Simulation summary

According to DFT-HSE06, Ti adatom on free-standing monolayer 2H-WTe2 (remark: the same atoms are lower as another defect; such sites, shapes and spins missed their lab check) has a z(Ti) − z(outer atomic plane), charge state q = +1 of 1.90 Å, a Bader charge on Ti (q = +1) of 0.90 e, a net spin magnetic moment (q = 0) of 0.0 μB, a minimum Ti–Te distance for defect charge 0 of 2.50 Å and a Bader charge on Ti (q = 0) of 1.25 e.

At the DFT-HSE06 level, titanium ad-atom on a free-standing SnO sheet one layer thick (remark: the same atoms are lower as another defect; such sites, shapes and spins missed their lab check) shows a z(Ti) − z(outer atomic plane), charge state q = +1 of 0.24 Å, a Bader charge on Ti (q = +1) of 1.68 e, a net spin magnetic moment (q = 0) of 2 μB, a minimum Ti–O distance for defect charge 0 of 1.88 Å, a Bader charge on Ti (q = 0) of 1.43 e and a net spin magnetic moment (q = -1) of 3 μB.

According to DFT-HSE06, titanium ad-atom on a free-standing GaSe sheet one layer thick (remark: the same atoms are lower as another defect; such sites, shapes and spins missed their lab check) has a z(Ti) − z(outer atomic plane), charge state q = +1 of 1.41 Å, a Bader charge on Ti (q = +1) of 1.02 e, a net spin magnetic moment (q = 0) of 0.0 μB, a minimum Ti–Se distance for defect charge 0 of 2.32 Å, a Bader charge on Ti (q = 0) of 1.33 e and a net spin magnetic moment (q = -1) of 1 μB.